{"formula": "Fe6BGe2", "sg": "P-62m", "case": "neutral Fe-site vacancy (V_Fe) (13-fold site), supercell of 27 atoms", "xc": "vdW-DF-cx", "DOS near EF (about ±0.4 eV) [states/eV per atom]": 0.725, "spin polarization near the Fermi level [%]": -38.06, "net spin magnetization integrated over the cell [μ_B]": 33.86, "largest atomic spin magnetic moment [μ_B]": 2.223}
{"formula": "InGa2Sb3", "sg": "P3m1", "case": "Sn at the Sb position (Sn_Sb) (site 3 of 6), 1 out of 18", "xc": "r2SCAN meta-GGA", "a-axis length [Å]": 4.434, "c lattice constant [Å]": 21.76, "average distance from the dopant site to its 4 nearest neighbors [Å]": 2.643, "relative change in volume per atom [%]": -0.436}